[r2SCAN] titanium disilicide (TiSi₂) [Fddd, orthorhombic], Al atom occupying a Ti lattice site (Al_{Ti}), a < b < c (remark: not checked against measurements): defect formation energy relative to the lowest-energy Al site at the Ti-rich limit where a native defect becomes spontaneous = 3.55 eV, defect formation energy relative to the lowest-energy Al site at the Si-rich limit where a native defect becomes spontaneous = 0.00 eV, formation energy above that of the most favorable Al site, for chemical potentials at the middle of their allowed range = 0.81 eV